## In3GaSe3S (R3m), +1.2% shear strain between [11-20] and [0001]
rev-vdW-DF2 results
remark: doubtful: the gap is so narrow that the bands may be inverted
electron effective mass m*: 0.06 mₑ

## InSbSSe2 (P3m1), +0.5% uniaxial strain along [11-20]
rev-vdW-DF2 results
electron effective mass m*: 0.15 mₑ

## C4O2Se4 (P21/c), +1.5% equibiaxial strain in (010), other strain components zero
r²SCAN+D4 results
electron effective mass m*: 2.45 mₑ

## Hf2ZrTiO8 (C2/m), (001) in-plane biaxial strain of +0.5%
PBEsol results
remark: doubtful
electron effective mass m*: 1.06 mₑ

## Sc2Se2Te (R3m)
optPBE-vdW results
electron effective mass m*: 0.54 mₑ

## Ba3ZnAs2O (P4/mmm)
HSE06 results
electron effective mass m*: 0.47 mₑ

## AgIrS2 (P-3m1)
TM results
electron effective mass m*: 0.26 mₑ

## AlIn5P6 (P31m)
HLE16 results
electron effective mass m*: 0.13 mₑ

## Sc4TeSe5 (C2), +3.6% uniaxial strain along [100], other dimensions held
PBEsol results
remark: doubtful
electron effective mass m*: 1.23 mₑ

## FrRb2TaTe4 (P-42m), P222 order with 67% unlike pairs
r²SCAN results
electron effective mass m*: 0.83 mₑ

## SrMoS4 (I41/amd)
PBEsol results
electron effective mass m*: 0.52 mₑ

## BaAg2SiO3Se (Cmm2), (100) in-plane biaxial strain of +1%
r²SCAN results
electron effective mass m*: 0.36 mₑ